DFT results

| Crystal | Space group | Theory | Magnetic moment [Bohr magnetons per atom] |
|---|---|---|---|
| orthorhombic RuSrBa2O5 | Immm | OFR2 | 0.07 |